An O atom (bonded to 3 In; 3.30 Å from the defect) at interstitial H (charge +1; as a hydroxyl; nearest metals Ga at 2.5 Å, Ga at 2.5 Å, In at 2.7 Å, In at 2.7 Å and In at 3.0 Å) in melt-quenched amorphous InGaZnO4 (quench rate 3 K/ps) was studied in DFT-r2SCAN (remark: such values missed their lab check; a learned potential made the glass), where its ¹⁷O quadrupole coupling constant (C_Q) equals 4.75 MHz and its electric field gradient asymmetry parameter equals 0.47.